Calculated properties

Task: estimate the optB88-vdW on rev-vdW-DF2 geometries result for an ordered monolayer of the alkyne C8H6 (R-C≡CH → RCC* + ½ H2, R = phenyl) on Rh(111) (clean surface) (3.22 molecules per nm², 1 per cell) (remark: not checked against measurements).
Answer: reaction energy per molecule relative to the uncoated surface and gas-phase molecules (negative = favorable) -2.31 eV

Task: estimate the optB88-vdW on rev-vdW-DF2 geometries result for an ordered monolayer of the phosphonic acid C6H6F9O3P (R-PO(OH)2 → RPO3H* + H*, R = 1H,1H,2H,2H-perfluorohexyl, H* on a surface anion) on bare anatase TiO2(101) (3.45 molecules per nm², 2 per cell) (remark: not checked against measurements).
Answer: reaction energy per molecule relative to the uncoated surface and gas-phase molecules (negative = favorable) -3.01 eV

Task: estimate the BEEF-vdW on rev-vdW-DF2 geometries result for an ordered monolayer of the carboxylic acid C5H10O2 (R-COOH → RCOO* + ½ H2, R = butyl) on Ni(111) (clean surface) (3.85 molecules per nm², 1 per cell) (remark: not checked against measurements).
Answer: reaction energy per molecule relative to the uncoated surface and gas-phase molecules (negative = favorable) -0.85 eV and bare-surface work function Φ0 5.28 eV

Task: estimate the optB88-vdW on rev-vdW-DF2 geometries result for an ordered monolayer of the sulfonic acid C6H6O3S (R-SO3H → RSO3* + ½ H2, R = phenyl) on Cu(100) (clean surface) (3.94 molecules per nm², 2 per cell) (remark: not checked against measurements).
Answer: reaction energy per molecule relative to the uncoated surface and gas-phase molecules (negative = favorable) -1.91 eV

Q: What does r2SCAN+rVV10 on rev-vdW-DF2 geometries give for an ordered monolayer of the alkyne C12H5F17 (R-C≡CH → RCC* + ½ H2, R = 1H,1H,2H,2H-perfluorodecyl) on Ir(111) (clean surface) (2.24 molecules per nm², 1 per cell) (remark: not checked against measurements; a thicker slab probably binds a little more strongly)?
A: The reaction energy per molecule relative to the uncoated surface and gas-phase molecules (negative = favorable) is -2.83 eV.

Task: estimate the rev-vdW-DF2 result for an ordered monolayer of the carboxylic acid C7H6O2 (R-COOH → RCOO* + ½ H2, R = phenyl) on Ti(0001) (clean surface) (3.37 molecules per nm², 1 per cell) (remark: not checked against measurements; r2SCAN+rVV10's magnetism here may be an artefact; a carboxylate has bent over, and binds through its carbon too; without spin, though the layer may be magnetic).
Answer: reaction energy per molecule relative to the uncoated surface and gas-phase molecules (negative = favorable) -5.21 eV and ΔE_rxn per unit area (vs uncoated surface + gas, negative if exothermic) -17.5 eV/nm²

Task: estimate the r2SCAN+rVV10 on rev-vdW-DF2 geometries result for an ordered monolayer of the carboxylic acid C9H18O2 (R-COOH → RCOO* + ½ H2, R = octyl) on clean RuAl(110) (5.32 molecules per nm², 2 per cell) (remark: not checked against measurements; r2SCAN+rVV10's magnetism here may be an artefact).
Answer: reaction energy per molecule relative to the uncoated surface and gas-phase molecules (negative = favorable) -2.06 eV and bare-surface work function Φ0 4.81 eV

Task: estimate the optB88-vdW on rev-vdW-DF2 geometries result for an ordered monolayer of the alcohol C12H26O (R-OH → RO* + H*, R = dodecyl, H* on a surface anion) on unpassivated (10-10) face of wurtzite ZnO (2.98 molecules per nm², 1 per cell) (remark: not checked against measurements).
Answer: reaction energy per molecule relative to the uncoated surface and gas-phase molecules (negative = favorable) -2.74 eV

Task: estimate the rev-vdW-DF2 result for an ordered monolayer of the alkyne C14H26 (R-C≡CH → RCC* + ½ H2, R = dodecyl) on Ag(111) (clean surface) (4.63 molecules per nm², 1 per cell) (remark: not checked against measurements).
Answer: reaction energy per molecule relative to the uncoated surface and gas-phase molecules (negative = favorable) -1.02 eV, ΔE_rxn per unit area (vs uncoated surface + gas, negative if exothermic) -4.7 eV/nm² and bare-surface work function Φ0 4.77 eV

Task: estimate the BEEF-vdW on rev-vdW-DF2 geometries result for an ordered monolayer of the alcohol C10H5F17O (R-OH → RO* + H*, R = 1H,1H,2H,2H-perfluorodecyl, H* on a surface anion) on rutile SnO2, clean (110) surface (3.11 molecules per nm², 2 per cell) (remark: not checked against measurements; sensitive to the slab's thickness).
Answer: reaction energy per molecule relative to the uncoated surface and gas-phase molecules (negative = favorable) -2.18 eV

Q: What does optB88-vdW on rev-vdW-DF2 geometries give for an ordered monolayer of the carboxylic acid C3H6O2 (R-COOH → RCOO* + ½ H2, R = ethyl) on bare NiAl(110) (4.33 molecules per nm², 1 per cell) (remark: not checked against measurements)?
A: The reaction energy per molecule relative to the uncoated surface and gas-phase molecules (negative = favorable) is -1.85 eV.

Q: What does rev-vdW-DF2 give for an ordered monolayer of the carboxylic acid C13H10O2 (R-COOH → RCOO* + H*, R = biphenyl-4-yl, H* on a surface anion) on clean AlN(10-10) (2.59 molecules per nm², 2 per cell) (remark: not checked against measurements)?
A: The reaction energy per molecule relative to the uncoated surface and gas-phase molecules (negative = favorable) is -5.10 eV and the ΔE_rxn per unit area (vs uncoated surface + gas, negative if exothermic) is -13.2 eV/nm².

Task: estimate the rev-vdW-DF2 result for an ordered monolayer of the thiol C12H10S (R-SH → RS* + ½ H2, R = biphenyl-4-yl) on Al(111) (clean surface) (4.15 molecules per nm², 2 per cell) (remark: not checked against measurements; a thicker slab binds a little more weakly).
Answer: reaction energy per molecule relative to the uncoated surface and gas-phase molecules (negative = favorable) -1.77 eV and ΔE_rxn per unit area (vs uncoated surface + gas, negative if exothermic) -7.3 eV/nm²

Q: What does optB88-vdW on rev-vdW-DF2 geometries give for an ordered monolayer of the amine C10H6F17N (R-NH2 → RNH2*, R = 1H,1H,2H,2H-perfluorodecyl) on rutile GeO2, clean (110) surface (2.8 molecules per nm², 1 per cell) (remark: not checked against measurements; sensitive to the slab's thickness)?
A: The reaction energy per molecule relative to the uncoated surface and gas-phase molecules (negative = favorable) is -3.01 eV.

Task: estimate the r2SCAN+rVV10 on rev-vdW-DF2 geometries result for an ordered monolayer of the thiol C7H8S (R-SH → RS* + ½ H2, R = benzyl) on Pt(111) (clean surface) (4.28 molecules per nm², 2 per cell) (remark: not checked against measurements).
Answer: reaction energy per molecule relative to the uncoated surface and gas-phase molecules (negative = favorable) -2.10 eV and bare-surface work function Φ0 5.84 eV

Task: estimate the r2SCAN+rVV10 on rev-vdW-DF2 geometries result for an ordered monolayer of the phosphonic acid C6H2F5O3P (R-PO(OH)2 → RPO3H* + ½ H2, R = pentafluorophenyl) on clean TiN(100) (2.8 molecules per nm², 1 per cell) (remark: not checked against measurements).
Answer: reaction energy per molecule relative to the uncoated surface and gas-phase molecules (negative = favorable) -3.48 eV and bare-surface work function Φ0 2.80 eV

Task: estimate the optB88-vdW on rev-vdW-DF2 geometries result for an ordered monolayer of the alkene C13H24 (Si-H* + R-CH=CH2 → Si-CH2CH2R*, R = undec-10-enyl) on Si(111), with one H on each top Si atom (3.91 molecules per nm², 2 per cell) (remark: not checked against measurements).
Answer: reaction energy per molecule relative to the uncoated surface and gas-phase molecules (negative = favorable) -2.62 eV

Q: What does BEEF-vdW on rev-vdW-DF2 geometries give for an ordered monolayer of the alcohol C8H18O (R-OH → RO* + ½ H2, R = octyl) on bare Au(111) (3.92 molecules per nm², 2 per cell) (remark: not checked against measurements; without the herringbone reconstruction)?
A: The reaction energy per molecule relative to the uncoated surface and gas-phase molecules (negative = favorable) is 0.78 eV and the bare-surface work function Φ0 is 5.39 eV.

Q: What does rev-vdW-DF2 give for an ordered monolayer of the amine C12H27N (R-NH2 → RNH2*, R = dodecyl) on bare Ga2O3(010) in its β phase (1.46 molecules per nm², 1 per cell) (remark: not checked against measurements; the uncoated surface has a lower, rebuilt form)?
A: The reaction energy per molecule relative to the uncoated surface and gas-phase molecules (negative = favorable) is -2.90 eV and the ΔE_rxn per unit area (vs uncoated surface + gas, negative if exothermic) is -4.2 eV/nm².

Q: What does rev-vdW-DF2 give for an ordered monolayer of the amine C6H7N (R-NH2 → RNH2*, R = phenyl) on uncovered (0001) surface of the hexagonal phase of La2O3 (4.99 molecules per nm², 2 per cell) (remark: not checked against measurements)?
A: The reaction energy per molecule relative to the uncoated surface and gas-phase molecules (negative = favorable) is -0.81 eV and the ΔE_rxn per unit area (vs uncoated surface + gas, negative if exothermic) is -4.0 eV/nm².

Task: estimate the rev-vdW-DF2 result for an ordered monolayer of C6H6O (R-OH → RO* + ½ H2, R = phenyl) on bare Ru(0001) (3.17 molecules per nm², 1 per cell) (remark: not checked against measurements; a ring has leant over, and binds through its carbons).
Answer: reaction energy per molecule relative to the uncoated surface and gas-phase molecules (negative = favorable) -1.26 eV and ΔE_rxn per unit area (vs uncoated surface + gas, negative if exothermic) -4.0 eV/nm²

Task: estimate the optB88-vdW on rev-vdW-DF2 geometries result for an ordered monolayer of the thiol C11H25NS (R-SH → RS* + ½ H2, R = 11-aminoundecyl) on Ta(110) (clean surface) (5.21 molecules per nm², 2 per cell) (remark: not checked against measurements).
Answer: reaction energy per molecule relative to the uncoated surface and gas-phase molecules (negative = favorable) -3.89 eV

Q: What does rev-vdW-DF2 give for an ordered monolayer of C6H6O (R-OH → RO* + ½ H2, R = phenyl) on W(110) (clean surface) (4.04 molecules per nm², 2 per cell) (remark: not checked against measurements; a ring has leant over, and binds through its carbons)?
A: The reaction energy per molecule relative to the uncoated surface and gas-phase molecules (negative = favorable) is -2.24 eV and the ΔE_rxn per unit area (vs uncoated surface + gas, negative if exothermic) is -9.1 eV/nm².

Task: estimate the BEEF-vdW on rev-vdW-DF2 geometries result for an ordered monolayer of the carboxylic acid C19H38O2 (R-COOH → RCOO* + ½ H2, R = octadecyl) on bare Nb(110) (5.21 molecules per nm², 2 per cell) (remark: not checked against measurements; a carboxylate has bent over, and binds through its carbon too).
Answer: reaction energy per molecule relative to the uncoated surface and gas-phase molecules (negative = favorable) -3.27 eV